Relaxed structures from a DFT study of acetic acid adsorbed on bare Nb(110)

They can include metastable forms and reference structures, such as a clean host or a free molecule. Learned potentials proposed many of the starting structures, and made any amorphous part.

A slab (C2H4Nb64O2), relaxed in r2SCAN+rVV10 with the first 32 atoms held:
72
Lattice="11.4108 0 0 -3.8036 10.7582 0 0 0 28" pbc="T T F"
Nb 0.951 1.345 5
Nb 3.804 1.345 5
Nb 6.656 1.345 5
Nb 9.509 1.345 5
Nb 0 4.034 5
Nb 2.853 4.034 5
Nb 5.705 4.034 5
Nb 8.558 4.034 5
Nb -0.951 6.724 5
Nb 1.902 6.724 5
Nb 4.755 6.724 5
Nb 7.607 6.724 5
Nb -1.902 9.413 5
Nb 0.951 9.413 5
Nb 3.804 9.413 5
Nb 6.656 9.413 5
Nb 0 0 7.329
Nb 2.853 0 7.329
Nb 5.705 0 7.329
Nb 8.558 0 7.329
Nb -0.951 2.689 7.329
Nb 1.902 2.689 7.329
Nb 4.755 2.689 7.329
Nb 7.607 2.689 7.329
Nb -1.902 5.379 7.329
Nb 0.951 5.379 7.329
Nb 3.804 5.379 7.329
Nb 6.656 5.379 7.329
Nb -2.853 8.069 7.329
Nb 0 8.069 7.329
Nb 2.853 8.069 7.329
Nb 5.705 8.069 7.329
Nb 0.95 1.349 9.641
Nb 9.509 1.348 9.64
Nb 3.791 1.356 9.642
Nb 0.004 4.039 9.636
Nb 2.839 4.044 9.632
Nb -0.949 6.724 9.649
Nb -1.909 9.418 9.646
Nb 6.648 1.347 9.65
Nb 5.721 4.037 9.68
Nb 8.58 4.021 9.656
Nb 1.888 6.726 9.67
Nb 4.764 6.731 9.714
Nb 7.628 6.704 9.684
Nb 0.943 9.417 9.669
Nb 3.791 9.408 9.71
Nb 6.659 9.407 9.659
Nb 8.537 0.086 11.844
Nb 5.626 0.049 11.897
Nb 2.796 0.053 11.895
Nb -0.888 2.664 11.903
Nb 1.921 2.741 11.873
Nb 4.762 2.664 11.868
Nb 7.663 2.662 11.91
Nb -1.821 5.324 11.907
Nb 0.893 5.413 11.897
Nb -2.83 8.065 11.869
Nb -0.038 8.112 11.909
Nb 7.597 10.74 11.885
Nb 6.772 5.28 11.956
Nb 3.807 5.39 11.958
Nb 2.73 8.09 12.002
Nb 5.778 8.059 11.983
O 5.4 6.307 13.318
C 4.122 6.655 13.805
O 4.131 8.135 13.777
H 4.16 8.555 14.65
H 3.899 5.077 15.213
C 3.85 6.166 15.193
H 2.847 6.463 15.503
H 4.597 6.556 15.898

A slab (C2H4Nb64O2), relaxed in r2SCAN+rVV10 with the first 32 atoms held:
72
Lattice="11.4108 0 0 -3.8036 10.7582 0 0 0 28" pbc="T T F"
Nb 0.951 1.345 5
Nb 3.804 1.345 5
Nb 6.656 1.345 5
Nb 9.509 1.345 5
Nb 0 4.034 5
Nb 2.853 4.034 5
Nb 5.705 4.034 5
Nb 8.558 4.034 5
Nb -0.951 6.724 5
Nb 1.902 6.724 5
Nb 4.755 6.724 5
Nb 7.607 6.724 5
Nb -1.902 9.413 5
Nb 0.951 9.413 5
Nb 3.804 9.413 5
Nb 6.656 9.413 5
Nb 0 0 7.329
Nb 2.853 0 7.329
Nb 5.705 0 7.329
Nb 8.558 0 7.329
Nb -0.951 2.689 7.329
Nb 1.902 2.689 7.329
Nb 4.755 2.689 7.329
Nb 7.607 2.689 7.329
Nb -1.902 5.379 7.329
Nb 0.951 5.379 7.329
Nb 3.804 5.379 7.329
Nb 6.656 5.379 7.329
Nb -2.853 8.069 7.329
Nb 0 8.069 7.329
Nb 2.853 8.069 7.329
Nb 5.705 8.069 7.329
Nb 0.952 1.341 9.641
Nb 3.803 1.341 9.64
Nb 9.521 1.334 9.642
Nb 0.007 4.029 9.645
Nb -0.953 6.724 9.649
Nb -1.906 9.409 9.637
Nb 6.67 9.404 9.632
Nb 6.665 1.343 9.65
Nb 2.85 4.041 9.659
Nb 5.718 4.04 9.71
Nb 8.566 4.03 9.669
Nb 1.881 6.744 9.685
Nb 4.745 6.717 9.714
Nb 7.621 6.722 9.67
Nb 0.929 9.426 9.656
Nb 3.788 9.411 9.681
Nb 4.775 2.603 11.844
Nb 2.789 0.025 11.904
Nb 5.65 0.028 11.91
Nb 8.549 0.027 11.868
Nb -0.894 2.637 11.895
Nb 7.686 2.641 11.897
Nb 1.911 2.708 11.885
Nb -1.864 5.335 11.909
Nb 0.927 5.382 11.869
Nb -2.796 8.034 11.897
Nb -0.081 8.123 11.907
Nb 7.588 10.707 11.873
Nb 3.73 5.388 11.982
Nb 6.779 5.357 12.002
Nb 5.702 8.058 11.958
Nb 2.737 8.169 11.956
O 4.108 7.139 13.316
O 5.38 5.314 13.778
C 5.386 6.794 13.805
H 5.346 4.897 14.653
C 5.654 7.285 15.194
H 5.601 8.373 15.213
H 6.657 6.99 15.506
H 4.908 6.891 15.898

A slab (C2H4Nb64O2), relaxed in r2SCAN+rVV10 with the first 32 atoms held:
72
Lattice="11.4108 0 0 -3.8036 10.7582 0 0 0 28" pbc="T T F"
Nb 0.951 1.345 5
Nb 3.804 1.345 5
Nb 6.656 1.345 5
Nb 9.509 1.345 5
Nb 0 4.034 5
Nb 2.853 4.034 5
Nb 5.705 4.034 5
Nb 8.558 4.034 5
Nb -0.951 6.724 5
Nb 1.902 6.724 5
Nb 4.755 6.724 5
Nb 7.607 6.724 5
Nb -1.902 9.413 5
Nb 0.951 9.413 5
Nb 3.804 9.413 5
Nb 6.656 9.413 5
Nb 0 0 7.329
Nb 2.853 0 7.329
Nb 5.705 0 7.329
Nb 8.558 0 7.329
Nb -0.951 2.689 7.329
Nb 1.902 2.689 7.329
Nb 4.755 2.689 7.329
Nb 7.607 2.689 7.329
Nb -1.902 5.379 7.329
Nb 0.951 5.379 7.329
Nb 3.804 5.379 7.329
Nb 6.656 5.379 7.329
Nb -2.853 8.069 7.329
Nb 0 8.069 7.329
Nb 2.853 8.069 7.329
Nb 5.705 8.069 7.329
Nb 0.963 1.338 9.641
Nb 3.779 1.351 9.636
Nb 6.618 1.357 9.635
Nb 0.037 4.023 9.63
Nb 5.706 4.011 9.642
Nb 0.918 9.415 9.644
Nb 9.506 1.355 9.658
Nb 2.879 4.047 9.668
Nb 8.593 4.009 9.652
Nb -0.939 6.706 9.676
Nb 1.921 6.722 9.67
Nb 4.758 6.73 9.685
Nb 7.61 6.717 9.686
Nb -1.93 9.401 9.681
Nb 3.762 9.448 9.688
Nb 6.636 9.436 9.704
Nb 5.575 0.078 11.913
Nb 8.385 0.15 11.947
Nb 7.613 2.641 11.924
Nb -0.89 2.685 11.858
Nb 1.921 2.677 11.869
Nb 4.723 2.715 11.888
Nb -1.762 5.278 11.901
Nb 6.829 5.254 11.901
Nb 1.012 5.351 11.902
Nb 0.021 8.038 11.905
Nb 2.688 8.159 11.889
Nb -0.999 10.737 11.891
Nb 3.952 5.489 11.99
Nb 8.516 7.922 11.955
Nb 5.576 8.169 12.02
Nb 7.576 10.723 11.959
O 5.639 6.448 13.301
O 6.023 9.945 13.303
C 6.987 6.959 13.356
H 6.026 9.978 14.266
C 7.43 7.169 14.779
H 8.418 7.644 14.817
H 7.506 6.216 15.312
H 6.724 7.808 15.324

A slab (C2H4Nb64O2), relaxed in rev-vdW-DF2 with the first 32 atoms held:
72
Lattice="11.4062 0 0 -3.8021 10.7539 0 0 0 27.9888" pbc="T T F"
Nb 0.951 1.345 4.998
Nb 3.803 1.345 4.998
Nb 6.653 1.345 4.998
Nb 9.505 1.345 4.998
Nb 0 4.032 4.998
Nb 2.852 4.032 4.998
Nb 5.703 4.032 4.998
Nb 8.555 4.032 4.998
Nb -0.951 6.721 4.998
Nb 1.901 6.721 4.998
Nb 4.753 6.721 4.998
Nb 7.604 6.721 4.998
Nb -1.901 9.409 4.998
Nb 0.951 9.409 4.998
Nb 3.803 9.409 4.998
Nb 6.653 9.409 4.998
Nb 0 0 7.326
Nb 2.852 0 7.326
Nb 5.703 0 7.326
Nb 8.555 0 7.326
Nb -0.951 2.688 7.326
Nb 1.901 2.688 7.326
Nb 4.753 2.688 7.326
Nb 7.604 2.688 7.326
Nb -1.901 5.377 7.326
Nb 0.951 5.377 7.326
Nb 3.803 5.377 7.326
Nb 6.653 5.377 7.326
Nb -2.852 8.066 7.326
Nb 0 8.066 7.326
Nb 2.852 8.066 7.326
Nb 5.703 8.066 7.326
Nb 0.95 1.347 9.648
Nb 9.505 1.347 9.647
Nb 0.004 4.038 9.645
Nb 2.838 4.04 9.637
Nb 6.647 1.346 9.656
Nb 3.794 1.354 9.65
Nb 5.717 4.037 9.683
Nb 8.575 4.022 9.662
Nb -0.949 6.723 9.656
Nb 1.89 6.723 9.676
Nb 4.761 6.729 9.718
Nb 7.621 6.705 9.689
Nb -1.909 9.415 9.653
Nb 0.945 9.412 9.67
Nb 3.792 9.402 9.704
Nb 6.654 9.403 9.663
Nb 2.804 0.048 11.896
Nb 5.647 0.037 11.902
Nb 8.541 0.072 11.855
Nb -0.893 2.668 11.904
Nb 1.924 2.741 11.881
Nb 4.762 2.668 11.877
Nb 7.653 2.666 11.915
Nb -1.828 5.332 11.912
Nb 0.899 5.411 11.904
Nb -2.84 8.065 11.878
Nb -0.031 8.108 11.91
Nb 7.589 10.737 11.891
Nb 6.765 5.281 11.956
Nb 3.801 5.388 11.969
Nb 2.738 8.1 12.003
Nb 5.758 8.06 11.992
O 5.414 6.296 13.339
O 4.082 8.074 13.829
C 4.128 6.595 13.855
H 4.132 8.512 14.706
C 3.888 6.082 15.245
H 3.995 4.989 15.261
H 2.866 6.329 15.566
H 4.622 6.513 15.954

A slab (C2H4Nb64O2), relaxed in vdW-DF2 with the first 32 atoms held:
72
Lattice="11.7131 0 0 -3.9044 11.0433 0 0 0 28.742" pbc="T T F"
Nb 0.976 1.381 5.133
Nb 3.905 1.381 5.133
Nb 6.832 1.381 5.133
Nb 9.761 1.381 5.133
Nb 0 4.141 5.133
Nb 2.929 4.141 5.133
Nb 5.856 4.141 5.133
Nb 8.785 4.141 5.133
Nb -0.976 6.902 5.133
Nb 1.952 6.902 5.133
Nb 4.881 6.902 5.133
Nb 7.809 6.902 5.133
Nb -1.952 9.662 5.133
Nb 0.976 9.662 5.133
Nb 3.905 9.662 5.133
Nb 6.832 9.662 5.133
Nb 0 0 7.523
Nb 2.929 0 7.523
Nb 5.856 0 7.523
Nb 8.785 0 7.523
Nb -0.976 2.76 7.523
Nb 1.952 2.76 7.523
Nb 4.881 2.76 7.523
Nb 7.809 2.76 7.523
Nb -1.952 5.521 7.523
Nb 0.976 5.521 7.523
Nb 3.905 5.521 7.523
Nb 6.832 5.521 7.523
Nb -2.929 8.283 7.523
Nb 0 8.283 7.523
Nb 2.929 8.283 7.523
Nb 5.856 8.283 7.523
Nb 0.97 1.381 9.906
Nb 3.898 1.389 9.91
Nb 6.832 1.38 9.922
Nb 9.758 1.378 9.907
Nb 0.003 4.144 9.902
Nb 2.912 4.131 9.897
Nb 8.8 4.134 9.927
Nb 5.867 4.153 9.943
Nb -0.965 6.901 9.918
Nb 7.811 6.885 9.943
Nb -1.959 9.663 9.908
Nb 0.969 9.666 9.916
Nb 3.897 9.654 9.938
Nb 6.837 9.667 9.894
Nb 1.96 6.902 9.958
Nb 4.881 6.915 9.951
Nb 2.877 0.037 12.198
Nb -0.944 2.734 12.207
Nb 7.859 2.743 12.227
Nb 1.968 2.795 12.202
Nb 4.884 2.76 12.182
Nb -1.898 5.479 12.217
Nb 0.96 5.523 12.202
Nb -0.016 8.328 12.202
Nb 8.776 8.278 12.168
Nb 1.922 11.04 12.209
Nb 4.879 11.035 12.18
Nb 7.784 11.023 12.201
Nb 6.927 5.428 12.29
Nb 3.889 5.451 12.325
Nb 5.882 8.277 12.25
Nb 2.824 8.378 12.36
O 5.521 6.609 13.645
C 4.255 6.408 14.36
O 3.611 7.735 14.478
H 4.114 8.331 15.077
H 5.02 4.87 15.649
C 4.481 5.814 15.731
H 3.523 5.627 16.217
H 5.073 6.499 16.359

A slab (C2H4Nb64O2), relaxed in rev-vdW-DF2 with the first 32 atoms held:
72
Lattice="11.4062 0 0 -3.8021 10.7539 0 0 0 27.9888" pbc="T T F"
Nb 0.951 1.345 4.998
Nb 3.803 1.345 4.998
Nb 6.653 1.345 4.998
Nb 9.505 1.345 4.998
Nb 0 4.032 4.998
Nb 2.852 4.032 4.998
Nb 5.703 4.032 4.998
Nb 8.555 4.032 4.998
Nb -0.951 6.721 4.998
Nb 1.901 6.721 4.998
Nb 4.753 6.721 4.998
Nb 7.604 6.721 4.998
Nb -1.901 9.409 4.998
Nb 0.951 9.409 4.998
Nb 3.803 9.409 4.998
Nb 6.653 9.409 4.998
Nb 0 0 7.326
Nb 2.852 0 7.326
Nb 5.703 0 7.326
Nb 8.555 0 7.326
Nb -0.951 2.688 7.326
Nb 1.901 2.688 7.326
Nb 4.753 2.688 7.326
Nb 7.604 2.688 7.326
Nb -1.901 5.377 7.326
Nb 0.951 5.377 7.326
Nb 3.803 5.377 7.326
Nb 6.653 5.377 7.326
Nb -2.852 8.066 7.326
Nb 0 8.066 7.326
Nb 2.852 8.066 7.326
Nb 5.703 8.066 7.326
Nb 0.964 1.337 9.645
Nb 3.781 1.349 9.643
Nb 6.619 1.356 9.641
Nb 0.035 4.023 9.639
Nb 5.703 4.013 9.646
Nb 9.503 1.354 9.663
Nb 2.875 4.047 9.669
Nb 8.587 4.01 9.655
Nb -0.941 6.705 9.68
Nb 1.92 6.721 9.674
Nb 4.757 6.73 9.688
Nb 7.607 6.714 9.689
Nb -1.926 9.397 9.682
Nb 0.921 9.41 9.652
Nb 3.765 9.443 9.688
Nb 6.636 9.43 9.706
Nb 5.588 0.071 11.915
Nb 8.394 0.14 11.949
Nb 7.608 2.648 11.923
Nb -0.896 2.68 11.866
Nb 1.922 2.678 11.873
Nb 4.728 2.716 11.891
Nb -1.769 5.279 11.904
Nb 6.814 5.261 11.904
Nb 1.013 5.355 11.905
Nb 0.013 8.037 11.908
Nb 2.707 8.155 11.895
Nb -0.997 10.728 11.895
Nb 3.933 5.49 11.987
Nb 8.512 7.923 11.961
Nb 5.594 8.163 12.025
Nb 7.582 10.717 11.96
O 5.632 6.443 13.329
O 6.024 9.946 13.319
C 6.987 6.951 13.383
H 6.038 9.974 14.292
C 7.442 7.158 14.806
H 8.442 7.627 14.836
H 7.511 6.199 15.348
H 6.742 7.812 15.359

A slab (C2H4Nb64O2), relaxed in vdW-DF2 with the first 32 atoms held:
72
Lattice="11.7131 0 0 -3.9044 11.0433 0 0 0 28.742" pbc="T T F"
Nb 0.976 1.381 5.133
Nb 3.905 1.381 5.133
Nb 6.832 1.381 5.133
Nb 9.761 1.381 5.133
Nb 0 4.141 5.133
Nb 2.929 4.141 5.133
Nb 5.856 4.141 5.133
Nb 8.785 4.141 5.133
Nb -0.976 6.902 5.133
Nb 1.952 6.902 5.133
Nb 4.881 6.902 5.133
Nb 7.809 6.902 5.133
Nb -1.952 9.662 5.133
Nb 0.976 9.662 5.133
Nb 3.905 9.662 5.133
Nb 6.832 9.662 5.133
Nb 0 0 7.523
Nb 2.929 0 7.523
Nb 5.856 0 7.523
Nb 8.785 0 7.523
Nb -0.976 2.76 7.523
Nb 1.952 2.76 7.523
Nb 4.881 2.76 7.523
Nb 7.809 2.76 7.523
Nb -1.952 5.521 7.523
Nb 0.976 5.521 7.523
Nb 3.905 5.521 7.523
Nb 6.832 5.521 7.523
Nb -2.929 8.283 7.523
Nb 0 8.283 7.523
Nb 2.929 8.283 7.523
Nb 5.856 8.283 7.523
Nb 0.99 1.371 9.9
Nb 3.882 1.385 9.898
Nb 6.797 1.393 9.896
Nb 9.758 1.389 9.92
Nb 0.037 4.13 9.893
Nb 5.859 4.122 9.902
Nb 8.817 4.118 9.913
Nb 2.953 4.156 9.927
Nb -0.967 6.886 9.933
Nb 1.971 6.903 9.93
Nb 4.886 6.911 9.945
Nb 7.811 6.894 9.95
Nb -1.98 9.65 9.936
Nb 0.945 9.662 9.908
Nb 3.866 9.697 9.945
Nb 6.813 9.683 9.964
Nb 5.734 0.073 12.219
Nb -0.916 2.749 12.169
Nb 1.972 2.742 12.181
Nb 7.814 2.72 12.235
Nb 4.858 2.797 12.193
Nb -1.803 5.421 12.21
Nb 7.022 5.395 12.225
Nb 1.049 5.501 12.208
Nb -0.002 8.253 12.214
Nb 2.786 8.374 12.201
Nb -1.033 11.009 12.202
Nb 8.599 0.145 12.257
Nb 4.033 5.639 12.285
Nb 8.729 8.128 12.274
Nb 5.735 8.386 12.341
Nb 7.795 11 12.267
O 5.801 6.621 13.632
O 6.177 10.235 13.65
C 7.18 7.147 13.741
H 6.184 10.253 14.62
C 7.553 7.304 15.209
H 8.555 7.732 15.313
H 7.548 6.337 15.723
H 6.845 7.963 15.729
